Calculated properties

InTlSeS (No. 160) | r2SCAN | shear modulus of elasticity: 23 GPa | E-modulus: 60 GPa